Calculated properties

SevenNet-l3i5 (machine-learned potential) gives BaLi2SiTe3Se [Cm] a softest optical mode frequency at q = 0 (negative if unstable) of 38.83 cm^-1.

LDA gives PCl$_2$Br [P1] a formation energy from the elements of -0.77 eV/atom.

PBEsol gives HfTi$_2$C$_2$N [P3m1] a softest optical mode frequency at q = 0 (negative if unstable) of 143.7 cm^-1, a ρ$_{ph}$(300 K) in the ab plane of 10.87 μΩ cm, a c-axis resistivity due to electron-phonon scattering at room temperature of 16.81 μΩ cm, an electron-phonon coupling constant λ of 0.297 and an electron mean free path at room temperature of 11.69 nm.

HSE06 gives Co3N [P6322] (-2.25% biaxial strain in the (11-20) plane) (remark: doubtful: the cell isn't fully relaxed) a total magnetic moment per atom of 1.62 μB per atom.